First-principles data

compound  symmetry  system  method  remark  direction-averaged hole mass mh (harmonic mean) [m_0]
K3AsP2  C2/c  -  WC  doubtful  2.304
C5H9NO6S  P-1  [001] axis strained uniaxially by +1.5%  LDA  doubtful  6.985